Formula & Space group & Case & Theory & Remark & Result \\
\hline
reaction NO* → N* + O* on Ni/Si-terminated NiSi(010) (axes b < a < c) & - & - & r2SCAN+rVV10//rev-vdW-DF2 & not checked against measurements & reaction energy (each species adsorbed separately) -3.25 eV \\
CH₃C(C)CH* → CH₃C(C)C* + H* on Ru(0001) & - & - & harmonic transition-state theory on RPBE//rev-vdW-DF2 & - & log10 of the forward rate constant in s⁻¹ (200 °C) 6.9; log10 of the forward rate constant in s⁻¹ (300 °C) 8.0; log10 of the forward rate constant in s⁻¹ (400 °C) 8.7; log10 of the backward rate constant in s⁻¹ (300 °C, per site at unit coverages) 8.3 \\
polar orthorhombic (space group No. 29) Hf₀.₅Zr₀.₅O₂ with Al on 6.25% of cation sites, compensating V_O on 1.56% and uncompensated V_O on 3.12% of O sites & - & stress-free, one quasi-random Hf15Zr15Al2O61 cell, single domain, axis 1 the long one and 3 along the polarization as counted from fluorite & DFT-LDA & not checked against measurements & piezoelectric constant d33,f of a clamped film (along c) -3.73 pm/V \\
bare TiN(100) & - & reaction Ru(EtCp)2 → C14H17Ru* + H* (by C-H scission, on the surface's metal atoms; Ru(EtCp)2 = bis(ethylcyclopentadienyl)ruthenium) at a full inhibitor layer of CF3COOH (bound by CF3COOH → C2O2F3* + ½ H2; 5.6 per nm²), 1.78 nm² cell, gas at 10 Pa & transition-state theory on optB88-vdW//r2SCAN+rVV10 & not checked against measurements; from a constrained structure, not a true saddle; with estimated vibrations & Arrhenius activation energy of the reaction from the adsorbed state (250 °C) 4.17 eV; log10 of the rate constant of the reaction from the adsorbed state in s⁻¹ (250 °C) -26.7; log10 of the reaction probability per collision (250 °C) -36.1 \\
one Na atom on defect-free freestanding single-layer 1T-ZrS₂ & - & - & rev-vdW-DF2 on r2SCAN+rVV10 geometries & not checked against measurements; may not be converged & barrier to pass through the sheet from where it lands 4.44 eV \\
a 3-atom Ru cluster on monolayer 1T-PtSe2 & - & lowest form found, unreacted with the surface & DFT (PBEsol) & the same calculation in r2SCAN+rVV10 missed its lab check; rests on an intact structure that is metastable against reacting with the surface; the flat form isn't level & binding energy per atom against isolated adatoms (positive if bound) 0.58 eV; energy per atom relative to the bulk metal 3.22 eV; binding energy per atom against free atoms (positive if bound) 4.55 eV \\
the first transition state in the aqueous cleavage of the Zn-O bond of Zn(OH)(H2O)2-OZn(OH)(H2O)2 (a cluster model of an oxide of In, Ga, Zn or Sn, such as IGZO or ITO) by H2PO4⁻ & - & 3 further explicit waters, etchant at 1 mol/L, a path on which the metal first binds the new group; at this point: Zn-O forms & ωB97M-V/SMD//B3LYP-D4 & - & Zn-O Wiberg bond order (bond to the leaving group) 0.19; intrinsic atomic orbital charge on the central Zn 1.56 e; intrinsic atomic orbital charge on the leaving O -1.09 e \\
Pd5InP & P4/mmm & r2SCAN structure & r2SCAN + Boltzmann transport with a constant mean free path & not checked against measurements & transverse orbital magnetoresistance Δρ/ρ (averaged over three axes, with field times mean free path at 100 T nm) 1.0 %; transverse orbital magnetoresistance Δρ/ρ (averaged over three axes, with field times mean free path at 1000 T nm) 40 %; longitudinal orbital magnetoresistance Δρ/ρ (averaged over three axes, with field times mean free path at 100 T nm) 0.23 %; longitudinal orbital magnetoresistance Δρ/ρ (averaged over three axes, with field times mean free path at 1000 T nm) 9.3 % \\
SiI₃* on Si-terminated C54-TiSi₂(111) & - & - & r2SCAN+rVV10//rev-vdW-DF2 & the same calculation in rev-vdW-DF2 missed its lab check & formation energy (against HI(g), SiH4(g) and H2(g)) -3.38 eV \\
β-Si₃N₄(0001) terminated with 6.0 NH₂ and 6.0 NH groups per nm² & - & reaction N-H* + Ru(EtCp)(dmpd) → N-Ru(EtCp)* + Hdmpd (first ligand exchange; dmpd = 2,4-dimethylpentadienyl), 1.50 nm² cell & rev-vdW-DF2//r2SCAN+rVV10 & r2SCAN+rVV10 missed its lab check on barriers & activation barrier (from the adsorbed state) 1.81 eV; transition-state energy (relative to the separated reactants) 1.18 eV; reverse barrier (from the adsorbed products) 0.42 eV; overall barrier (largest rise from any state to a later one, desorption included) 1.89 eV \\
hydrogenated amorphous silicon carbide (a-SiC:H, 42 at.% H, Si₄₀C₄₄H₆₀ cell) & - & reaction Si-C + HF → Si-F + H-C of one molecule with one Si-C bond, at one 1.89 Å bond picked as typical, with the attacked Si bonded to 4 C, and the leaving C to 2 H and 2 Si at angles of 105°, 107° and 115° to the bond, in the product & r2SCAN+rVV10 & the glass is a bond-switching model & distance from the attacked Si to the leaving C 3.87 Å; distance from the attacked Si to the molecule's F 1.64 Å; distance from the molecule's F to the transferred H 3.46 Å; distance from the leaving C to the transferred H 1.10 Å \\
monoclinic HfO2 & P21/c & Be on Hf's site, net spin 0 μB at charge 0 and 1 μB at charge -1, in a metastable form at charge -1 & HISS & it has rearranged away from the named sites; the same atoms are lower as another defect; a lower electronic state was found; one charge is never the lowest (negative U); one vibration describes it poorly; such values missed their lab check & Huang Rhys factor (charge 0, from the geometry of charge -1) 40; effective phonon energy (charge 0, along the 0/-1 configuration coordinate) 97 meV; Huang Rhys factor (charge -1, from the geometry of charge 0) 130; effective phonon energy (charge -1, along the 0/-1 configuration coordinate) 33 meV \\
MoO₂Cl(a) → MoOCl(a) + O(a) on the Mo(110) surface with a preadsorbed oxygen density of 8.0 atoms/nm² & - & 1.12 nm² cell & harmonic transition-state theory on RPBE//rev-vdW-DF2 & the layer rearranges into a higher form than its reference, and a lower one may exist; the barrier may be too high, as the path starts above the reactants' lowest state; the saddle has no imaginary mode on a rigid slab & log10 of the forward rate constant in s⁻¹ (200 °C) 3.6; log10 of the forward rate constant in s⁻¹ (300 °C) 5.2; log10 of the forward rate constant in s⁻¹ (400 °C) 6.3 \\
gaseous triplet CuH2(acac) & - & acac: acetylacetonate & ωB97X-D3(BJ) & a species has a lower, rearranged form; a species is a high-lying triplet, not what would really form & dipole moment 4.18 D \\
electron-impact ion-pair formation from gas-phase AlH₃(PH₃) producing AlH₃⁻ and PH₃⁺ & - & - & ωB97M-V//ωB97X-D3(BJ) & not checked against measurements & thermochemical threshold energy at 0 K 10.11 eV \\
adatom of H on free-standing monolayer MoS2 (2H) under 4% biaxial tension & - & - & HSE06 hybrid DFT & depends on the cell's size; not checked against measurements & binding energy of the free neutral atom to the sheet (positive if bound) 1.07 eV \\
RuAl & Pm-3m & free-standing 0.63 nm thick (110) film, 3 atomic layers & RPBE on rescaled r2SCAN geometries & - & density of states at the Fermi level 0.961 states/(eV atom) \\
a 2-atom In cluster on bare GaN(10-10) & - & lowest flat-lying form & r2SCAN+rVV10 & - & shortest In-In distance within the cluster 2.90 Å; shortest distance to a surface N atom 2.34 Å; net Bader charge on the cluster 0.73 e; net Hirshfeld spin moment on the cluster 0.0 μB; adhesion energy against the free cluster frozen in this shape (positive if bound) 3.41 eV \\
orthorhombic HfOsSi & Ima2, No. 46 & r2SCAN structure, axes c < a < b & r2SCAN + Boltzmann transport with a constant mean free path & this method missed its lab check; so anisotropic that a polycrystal's value can lie far from the mean & ordinary weak-field Hall coefficient at 295 K (negative if electron-like) (field along a) 13.0 ×10⁻¹⁰ m³/C; ordinary weak-field Hall coefficient at 295 K (negative if electron-like) (field along b) 6.07 ×10⁻¹⁰ m³/C; ordinary weak-field Hall coefficient at 295 K (negative if electron-like) (field along c) -3.06 ×10⁻¹⁰ m³/C; ordinary weak-field Hall coefficient at 295 K (negative if electron-like) (averaged over directions) 5.33 ×10⁻¹⁰ m³/C \\
bare Cu(111) surface & - & reaction ethanedithiol → HS* + C2H4* + HS* (in which further bonds part too; ethanedithiol = 1,2-ethanedithiol), 0.88 nm² cell & optB88-vdW//r2SCAN+rVV10 & not checked against measurements; other bonds change too & reaction energy (from the separated reactants to the adsorbed products) -1.86 eV \\
4H-silicon carbide & P6₃mc, No. 186 & Ca atom occupying a C lattice site, on the 2b site with 4 Si neighbours at a mean 1.88 Å & HSE06 hybrid DFT & - & distance from the Ca atom to its nearest neighbour, Si (charge +4) 2.41 Å; displacement of the Ca atom from the lattice site (charge +4) 1.09 Å; distance from the Ca atom to its nearest neighbour, Si (charge +3) 2.41 Å; displacement of the Ca atom from the lattice site (charge +3) 0.99 Å; distance from the Ca atom to its nearest neighbour, Si (charge +2) 2.39 Å; displacement of the Ca atom from the lattice site (charge +2) 1.00 Å \\
isolated neutral B–Ga atom pair & - & lowest electronic state found, spin-unrestricted & scalar-relativistic r2SCAN & spin-contaminated, so the true ground state's may differ & net number of unpaired spins (1.4 Å apart) 2; net number of unpaired spins (1.5 Å apart) 2; net number of unpaired spins (1.6 Å apart) 2; net number of unpaired spins (1.8 Å apart) 2 \\
zincblende zinc telluride & - & Cl atom occupying a Te lattice site & r2SCAN+rVV10 with HSE06 band edges & a further charge may be stable; this method missed its lab check & highest stable charge 1 e; lowest stable charge -1 e \\
a-HfO₂ between two TiN(001) contacts (5.2 extra O/nm²) & - & Si on Hf's site (3.1 Å into the amorphous HfO2 from the electrode's outer plane; nearest its centre are Si at 0.0 Å, O at 1.7 Å and O at 1.7 Å) in a stack & PBEsol on r2SCAN geometries & atoms' shifts narrowly missed their lab check; one small model of the interface; the stack has a lower, rebuilt form & initial-state N 1s binding-energy shift caused by the defect (one atom 3.5 Å from the defect's centre) -0.22 eV; initial-state Hf 4f binding-energy shift caused by the defect (one atom 3.5 Å from the defect's centre) 0.25 eV; initial-state O 1s binding-energy shift caused by the defect (one atom 3.6 Å from the defect's centre) 0.07 eV \\
a free-standing (001) film of 6 cation layers cut from tetragonal (P42/nmc) ZrO2 & - & indexed on a 3.6 × 3.6 × 5.2 Å cell, with 1 H2O taken up on each face per 26 Å² cell & HSE06 on r2SCAN+rVV10 geometries & not checked against measurements; the film left that phase as it relaxed, and what it became depends on the search & excess energy per surface area (mean of both faces, relative to the crystal and free H2O at 0 K) 0.244 J/m²; energy relative to the bulk monoclinic (P21/c) phase and free H2O at 0 K 160.9 meV per cation \\
gaseous GeMeF3 & - & name: trifluoro(methyl)germane & PBE0-D3(BJ)//ωB97X-D3(BJ) & not checked against measurements & vertical ionization energy 12.85 eV; adiabatic ionization energy 11.83 eV; adiabatic electron affinity 0.45 eV; anion vertical detachment energy 2.71 eV \\
cubic elemental silver & Fm-3m, No. 225 & substitutional Zr impurity & LAK + defect scattering theory & - & residual resistivity in the dilute limit 12.6 μΩ cm per at.% \\
Ca substituting for Al at the 180° domain wall on (11-20) in wurtzite AlN & - & the armchair inversion boundary, charge -1, one defect per 107 Å² of wall, wall moving held flat & r2SCAN on r2SCAN+rVV10 geometries & not checked against measurements; uncorrected for its images' field, which can attract the wall & barrier for the wall to step through the defect (easier direction) 1.865 eV; barrier for the wall to step through the defect (harder direction) 1.865 eV; highest overall climb for the wall to pass the defect (easier direction) 2.217 eV; highest overall climb for the wall to pass the defect (harder direction) 2.217 eV \\
Si₀.₅Ge₀.₅(100) with OH on each dimer's Si and H on its Ge, on alternate sides of the row, with adsorbed AsH₃ & - & coverage 0.82 per nm², intact & RPBE-D3//r2SCAN+rVV10 & not checked against measurements; one random arrangement of the alloy & adsorption energy (negative if bound) -0.26 eV \\
gaseous InMe(CH2Ph) & - & name: (benzyl)(methyl)indium & ωB97M-V//ωB97X-D3(BJ) & not checked against measurements & adiabatic ionization energy 5.77 eV \\
a shorted capacitor of wurtzite AlN (0001) between Ti-ended TiN(111) electrodes & - & 6 cation planes thick, rock-salt TiN strained to fit the film, abrupt single-domain model & r2SCAN+rVV10 & not checked against measurements; the film is so thin that its interfaces distort its middle & out-of-plane zero-field polarization of the structure in the film's middle (counted from the layered hexagonal structure) 136.3 μC/cm²; out-of-plane strain in the film's middle (relative to the bulk at the same in-plane lattice) 0.1 % \\
reaction 19/6 NiAl(s) + NiCl2(g) → 5/6 Ni5Al3(s) + 2/3 AlCl3(s) & - & - & optB88-vdW//rev-vdW-DF2 & this method missed its lab check, putting depositions too far uphill & electronic reaction energy -4.05 eV; reaction free energy with each gas at 1 bar (200 °C) -2.97 eV; reaction free energy with each gas at 1 bar (300 °C) -2.76 eV; reaction free energy with each gas at 1 bar (400 °C) -2.55 eV \\